{"formula": "hydrogen-terminated silicon (111) surface (one H per topmost atom) after replacing 5.2 hydrogen atoms per square nanometer with chlorine", "case": "recoil ejection of Cl from the surface, 4.949 eV primary knock-on atom Cl in the topmost position, 1 Cl–Si bond to the slab, directed along the normal toward vacuum, 1.15 nm² cell, 0 K, one simulation", "xc": "r2SCAN molecular dynamics", "force pulling the Cl atom back toward the surface at 10.27 fs [eV/Å]": 2.76, "force pulling the Cl atom back toward the surface at 22.85 fs [eV/Å]": 2.35, "force pulling the Cl atom back toward the surface at 38.25 fs [eV/Å]": 1.81, "force pulling the Cl atom back toward the surface at 58.05 fs [eV/Å]": 0.92, "force pulling the Cl atom back toward the surface at 84.45 fs [eV/Å]": 0.29}
{"formula": "(110)-oriented tungsten with 10.6 × 10¹⁴ chlorine atoms/cm² added to its bare surface", "case": "recoil ejection of Cl from the surface, 3.765 eV primary knock-on atom Cl in the topmost position, 1 Cl–W bond to the slab, directed along the normal toward vacuum, 0.85 nm² cell, 0 K, one simulation", "xc": "r2SCAN molecular dynamics", "remark": "the fragment may still share charge with the slab where its flight was stopped", "force pulling the Cl atom back toward the surface at 13.37 fs [eV/Å]": 1.65, "force pulling the Cl atom back toward the surface at 25.01 fs [eV/Å]": 1.47, "force pulling the Cl atom back toward the surface at 41.28 fs [eV/Å]": 1.10, "force pulling the Cl atom back toward the surface at 57.19 fs [eV/Å]": 0.76, "force pulling the Cl atom back toward the surface at 79.39 fs [eV/Å]": 0.48, "force pulling the Cl atom back toward the surface at 104.7 fs [eV/Å]": 0.28}